{"formula": "antifluorite Rb2S", "sg": "Fm-3m", "xc": "r2SCANh", "theoretical E_gap [eV]": 2.9}
{"formula": "A15 V3Ga", "sg": "Pm-3n", "xc": "AM05", "ΔEf [eV per atom]": -0.2}
{"formula": "rhombohedral InF3", "sg": "R-3c", "xc": "SCAN", "a-axis length [angstrom]": 5.242, "cell length c [angstrom]": 14.606, "experiment": "a = 5.419, c = 14.43 Å (VF3 type)"}
{"formula": "orthorhombic BaEr2ZnO5", "sg": "Pnma", "xc": "revPBE", "high-frequency dielectric constant ε∞": 4.48}